[r2SCAN+U] CsNiO2 [Cmce, no. 64]: density ρ = 4.23 g cm⁻³
[r2SCAN+U] Fe2CrTi2O8 [Pc, no. 7]: shear modulus μ = 85 GPa, elastic modulus (E) = 222 GPa
[phonons alone in r2SCAN, at 300 K] Nb5C4N [C2/m, no. 12]: electron mean free path λ at 300 K (r2SCAN) = 2.4 nm
[PBEsol, with the gap widened to HSE06's] CdBeSe2 [I-42d, no. 122], carriers: holes: electronic dielectric constant with a scissor shift to the HSE06 band gap = 6.0, static dielectric constant ε0 with a scissor correction to the HSE06 gap = 9.3
[r2SCAN meta-GGA] Ag6Cd3As4Se9S3 [R3]: net spin moment = 0.00 μ_B/atom
[r2SCAN meta-GGA] BeMoO4 [P3121], (10-12) surface: ionization potential (IP) = 8.01 eV
[r2SCAN meta-GGA] Sc5GeSe5 [C2/m, no. 12]: lowest principal value of ρe-ph at 300 K from r2SCAN with any correction for spin-orbit interaction = 25.44 μΩ-cm
[r2SCAN meta-GGA] Na7BiMg2HgTeO12 [C2, no. 5]: ΔEf = -1.74 eV/atom
[Meep, on r2SCAN+rVV10 with the gap of HSE06] CsAlTe2 [C2/c, no. 15]: polarization extinction ratio (PER) of the wire grid at 248 nm = 43.9 dB, wire-grid transmission for the passed polarisation at 248 nm = 39 %
[r2SCAN meta-GGA] NaHf2BO2 [P-3m1, no. 164]: shear modulus μ = 79 GPa, elastic modulus (E) = 196 GPa
[r2SCAN+D4] Li4Ag2Te3(0001) [P-3m1, no. 164]: surface energy σ = 0.39 J m-2
[r2SCAN meta-GGA] ScHf2Ta4Nb8 [I4/mmm, no. 139] (remark: the magnetic order is undecided): net spin moment = 0.08 μ_B/atom
[revTPSS] Re3H [R-3c, no. 167]: calculated energy gap = 0.00 eV
[Boltzmann equation in r2SCAN+rVV10] Cd2SnSiAs4 [I-4, no. 82]: wave-like tunneling fraction of the lattice thermal conductivity at 300 K from the Boltzmann transport equation with r2SCAN = 1.23 %, max-to-min anisotropy ratio of the phonon thermal conductivity at 300 K from r²SCAN BTE calculations = 1.09, κ_lat along the lowest-conductivity axis (T = 300 K, BTE, r²SCAN) = 5.70 W m-1 K-1, r2SCAN BTE mode-averaged phonon linewidth normalized by frequency at 300 K = 1.27 %, r²SCAN+rVV10 κl,avg at T = 300 K = 6 W m-1 K-1
[HSE06 hybrid DFT] Cs3VO4 [Pnma]: ΔEf = -2.19 eV/atom
[r2SCAN+rVV10] Ba9Cd4Sb8Te [Pmc21, no. 26]: compression modulus = 33 GPa